DFT results

Formula	Symmetry	System	Theory	Result
YFe3	R-3m	double counting: fixed, bands: r2scan, kelvin: 600, wavelength: 5000	r2SCAN+DMFT at 600 K with a fixed double counting, paramagnetic, from the conductivity under 0.5 eV	effective plasma frequency ωp from the DMFT optical spectral weight below 0.5 eV 4.33 eV
HgGeSe₃	C222₁	-	r2SCAN+rVV10	ΔHf -0.27 eV per atom
Mg3Ti4N7	R3	-	r²SCAN	atomic volume 9.6 A^3/atom
AgGaGe₂P₄	I4̄	temperature: 300, grain: 50	Boltzmann equation in PET-MAD, on a structure that the potential relaxed and DFT didn't	proportion of lattice thermal conductivity due to interband phonon tunnelling at 300 K (Boltzmann transport, machine-learned interatomic potential) 0.66 %; 4ph share of the total scattering rate of heat-carrying phonons at 300 K (phonon BTE with an ML potential) 10.7 %; thermal-conductivity-weighted median phonon mean free path at 300 K from the BTE with a machine-learning interatomic potential 155.7 nm; κL along a at 300 K (MLIP, BTE) 13.62 W/m-K; lattice contribution to the thermal conductivity along b at 300 K (Boltzmann transport, ML interatomic potential) 13.62 W/m-K; κL,c(300 K) from MLIP + phonon BTE 11.27 W/m-K
Nb₅SiSb₂	Pnma	-	r2SCAN+rVV10	ΔHf -0.32 eV per atom
Ba₂Sn₄Te₅Se	P3̄m1	-	r2SCAN+rVV10	modulus of elasticity in shear 26 GPa; elastic modulus 65 GPa
Pb₂MoO₄ (lead molybdenum oxide)	P2₁/c	temperature: 300	r2SCAN+U	four-phonon scattering fraction for heat-carrying modes at 300 K from the Boltzmann transport equation with r2SCAN+U 12.2 %; phonon mean free path at 50% cumulative lattice thermal conductivity at 300 K (BTE, r2SCAN+U) 47.3 nm
Li₃Be₃As₂P	P4/nmm	-	Slack's formula on r2SCAN's elastic constants	lattice thermal conductivity at 300 K from the Slack model 6.0 W/m-K